Co2In3 intermetallic [#164] | DFT (r2SCAN) | net magnetic moment 0.4 μB/atom
europium copper silicide EuCu2Si2 [#139], at 4 GPa | rMS-RPBEl | net magnetic moment 1.3 μB/atom